First-principles data

[GGA-PBEsol] CMn₂Si₂Y₂ in C2/m, at 1.5 GPa: computed band-gap energy = 0.00 eV
[AK13] AlBiCdS in R3m: computed band-gap energy = 0.82 eV
[HSE] BGa₂InN₄ in R3m: computed band-gap energy = 2.10 eV
[B3LYP] Zn3SSe2 in I-4m2: computed band-gap energy = 2.93 eV